Computed values

Calculations on O vacancy near the amorphous SiO2/amorphous InGaZnO4 interface (model 2) (d_int = 1.2 Å (in a-InGaZnO4, from interface #1)) with r²SCAN (remark: one site in one model; one charge is only metastable; the defect moves or rebonds away from this site; an unsure charge correction; a lower structure may be missing; the same calculation in HSE06 missed its lab check) yield a transition level above valence band of amorphous InGaZnO4 (+2/+1) of 4.57 eV and a transition level above valence band of amorphous InGaZnO4 (+2/0) of 2.93 eV.